{"compound": "LiRh2Au2In7", "space_group": "P-1, #2", "method": "DFT (r2SCAN)", "volume [Å³ per atom]": 20.0}
{"compound": "CaTi3Sb4(001) surface", "space_group": "Fmmm, #69", "method": "r2SCAN+rVV10", "surface energy [J/m²]": 0.49}